Simulation summary

O_i in a-In-Zn-O (In:Zn = 1:3), charge -2, as an oxide ion, with O bonded to Zn at 1.95 Å, Zn at 2.00 Å, Zn at 2.13 Å, In at 2.19 Å / r²SCAN (remark: a learned potential made the glass) / highest harmonic wavenumber of the defect with the host atoms frozen 477 cm^-1 / Bader charge on that O atom -1.28 e